With PBEsol, we obtain for neutral F(i) in trigonal CsNaPbF6 (space group #149) (27-atom supercell, elemental reference states) a defect formation enthalpy ΔHf of 0.5 eV.
With HSE06, we obtain for neutral V(O) (next to 1 Hf and 2 Nb) in monoclinic HfNb2TiO8 (space group #5) (36-atom supercell, elemental reference states) (remark: doubtful: it includes the strain energy of another functional's geometry) a defect formation enthalpy ΔHf of 5.6 eV.
Calculations on neutral C(i) in monoclinic In5Te6 (space group #12) (In-rich case, periodic cell with 33 atoms) with r2SCAN yield a defect formation enthalpy ΔHf of 3.4 eV.
With WC, we obtain for a neutral C vacancy in V2CGe (space group R3m) (28-atom cell, from the pure elements) (remark: doubtful: it includes the strain energy of another functional's geometry) a defect formation enthalpy ΔHf of 1.8 eV.